At the PBE level, a (10-10) slab of trigonal Ni2In3 (space group P-3m1, no. 164) (film thickness 3.8 Å) (remark: doubtful: it includes the strain energy of another functional's geometry) shows a surface energy of 1.12 J/m2. At the PBE level, a (010) slab of monoclinic Nb2AsP (space group Pc, no. 7) (film thickness 19.1 Å) (remark: doubtful: it includes the strain energy of another functional's geometry) shows a surface energy of 1.84 J/m2. According to BLYP, a (100) slab of D022 titanium trialuminide (space group I4/mmm, no. 139) (film thickness 11.5 Å) (remark: doubtful: it includes the strain energy of another functional's geometry) has a surface energy of 1.27 J/m2. According to PBE, the (100) surface of BiSi2TaO8 (space group I-4m2) (3.4 Å film) has a surface energy of 0.66 J/m2. According to r²SCAN, a (001) slab of orthorhombic nickel monosilicide (space group Pmmn, no. 59) (film thickness 14.0 Å) (remark: doubtful: it includes the strain energy of another functional's geometry) has a surface energy of 2.04 J/m2. According to r²SCAN, a (010) slab of monoclinic TiHf2NbC4 (space group C2/m, no. 12) (film thickness 6.4 Å) (remark: doubtful: it includes the strain energy of another functional's geometry) has a surface energy of 3.60 J/m2. According to MACE-MPA-0 (machine-learned potential), a (110) slab of chalcopyrite copper indium telluride (film thickness 6.5 Å) has a surface energy of 0.27 J/m2. According to PBEsol, the (010) surface of TaW3Si8 (space group Cmmm) (7.9 Å film) has a surface energy of 2.58 J/m2.